We ran DFT (PBEsol) on GaV<sub>2</sub>C (space group #160) (in the Ta<sub>2</sub>GaC lattice) and found that its phonon resistivity ρ<sub>ph</sub> perpendicular to c at room temperature is 30.90 μΩ cm, its ρ<sub>ph</sub>(300 K) along c is 86.42 μΩ cm, its electron-phonon coupling parameter is 0.356 and its electron MFP at room temperature is 3.920 nm.
We ran r2SCAN meta-GGA on PdBaP (space group #187) and found that its phonon resistivity ρ<sub>ph</sub> perpendicular to c at room temperature is 20.27 μΩ cm, its ρ<sub>ph</sub>(300 K) along c is 582.6 μΩ cm, its electron-phonon coupling parameter is 0.494 and its electron MFP at room temperature is 6.054 nm.
When Ni<sub>2</sub>RuMo (space group #119) is calculated with r2SCAN meta-GGA, the phonon resistivity ρ<sub>ph</sub> perpendicular to c at room temperature is 24.16 μΩ cm, the ρ<sub>ph</sub>(300 K) along c is 21.35 μΩ cm, the electron-phonon coupling parameter is 0.416 and the electron MFP at room temperature is 4.952 nm.
We ran r2SCAN meta-GGA on Ga<sub>6</sub>HfMg (space group #123) and found that its phonon resistivity ρ<sub>ph</sub> perpendicular to c at room temperature is 19.96 μΩ cm, its ρ<sub>ph</sub>(300 K) along c is 19.04 μΩ cm, its electron-phonon coupling parameter is 0.656 and its electron MFP at room temperature is 6.464 nm.